{"formula": "Pb2Pd", "sg": "I4/mmm, No. 139", "xc": "PET-OMat-S (machine-learned potential)", "remark": "doubtful: it includes the strain energy of another functional's geometry", "E_f [eV/atom]": -0.15}
{"formula": "Pb4SnSe5", "sg": "I4/mmm, No. 139", "xc": "r2SCAN", "remark": "doubtful: it includes the strain energy of another functional's geometry", "E_f [eV/atom]": -0.62}